Calculations on rhombohedral MnNb4N5 (space group #166) with r²SCAN yield a largest atomic moment of 3.39 μB, a magnetisation of 0.00 T, a size of the spin polarisation at Fermi level of 0.0 % and a lead of parallel spins over the best other order of -77 meV per magnetic atom.